r2SCAN+rVV10 gives Ag<sub>2</sub>TaSbO<sub>6</sub> (Pmn2<sub>1</sub>) an E<sub>f</sub> of -1.71 eV/atom.